LiAgIn₂S₄ in I4̄ was studied in PET-OMAD-S (machine-learned potential), where its isotropic shear modulus μ (Hill approximation) equals 16.82 GPa, its Young's modulus E in the Hill approximation equals 45.01 GPa, its C11 equals 58.77 GPa, its C12 equals 38.12 GPa, its C13 equals 40.37 GPa and its C33 equals 60.90 GPa.